Simulation summary

hydroxylated monoclinic ZrO2(-111) surface (4.5 bridging OH/nm²), surface Zr atom (bonded to 6 O, and to S of the adsorbate; 1.3 Å below the adsorbate-free surface's top heavy atom) beside intact adsorbed BuSH, coverage 0.75 × 10¹⁴ cm⁻²; r2SCAN ΔSCF on r2SCAN+rVV10 geometries (remark: its lab check passed, but had no case like this; at best metastable, as a reacted form is lower; a bond of the surface opens; less sure for a transition metal in a compound); binding energy offset of the zirconium 3d5/2 photoemission peak from the substrate's own peak: 0.14 eV; initial-state part of BE(Zr 3d5/2) − BE(substrate Zr 3d5/2): 0.17 eV; relaxation contribution to the Zr 3d5/2 chemical shift with respect to the substrate peak: -0.03 eV